Simulation summary

When Zr4Al3 in P6/mmm (-2.4% biaxial strain in the (0001) plane) is calculated with DFT (r2SCAN), the a-axis length is 5.309 Å, the c-axis lattice parameter is 5.464 Å, the mass density is 5.552 g/cm^3, the mean nearest-neighbour distance is 2.760 Å, the minimum first-shell coordination distance d_min of Zr is 2.613 Å and the maximum first-shell bond length around zirconium is 3.332 Å. In the lab, unstrained Zr4Al3 (P6/mmm) shows a density of 5.3 g/cm³ (given as specific gravity). In the lab, unstrained Zr4Al3 (Z, P6/mmm) shows a = 5.433, c = 5.39 Å. We ran DFT (PBE) on KSn₃P₃ in #62 (-1.2% [010] uniaxial strain) and found that its CBM effective mass is 0.34 m0. When Ni3Ag3Sn2 in P4mm is calculated with MACE-MPA-0 (machine-learned potential), the mean atomic volume is 16.2 Å^3/atom. When RhCo in #166 (at 1.5 GPa) is calculated with DFT (PBEsol), the computed energy gap is 0.00 eV. When ordered Ta₀.₅Nb₀.₅Ru in #123 (-1.2% biaxial strain parallel to (001)) is calculated with PET-OMat-S (machine-learned potential) (remark: without LO-TO splitting), the ω_max(Γ) is 194 cm⁻¹. We ran DFT (PBE) on ordered SnS₀.₅Te₀.₅ in #123 and found that its mass density is 5.658 g/cm^3, its mean nearest-neighbour distance is 3.076 Å, its a-axis length is 4.350 Å, its c-axis lattice parameter is 6.159 Å and its ⟨dNN⟩ (Sn site, 6-fold coordination) is 3.077 Å. When Cd₇S₂Se₅ in #71 (Immm-type order, 29% pairs of dissimilar atoms) is calculated with RPBE, the ΔHf is -0.50 eV atom⁻¹. When HfTi₂NbN₄ in #25 (at 6 GPa) is calculated with DFT (PBE), the maximum first-shell bond length around niobium is 2.258 Å and the volumetric strain is -2.083 %.